formula	case	functional	remark	²⁹Si a_iso [MHz]	axial component b of the ²⁹Si hyperfine tensor (A∥ = a + 2b) [MHz]
Si	Au_{Si}–Hᵢ center, charge -1, spin 1/2, about C1 symmetry, nucleus: Si with 4 Si at 2.36 to 2.37 Å, 3.81 Å from the atom with the most spin	DD-PBE0 on HSE06 geometries	the isotropic part lacks core polarization	-25.2	-4.45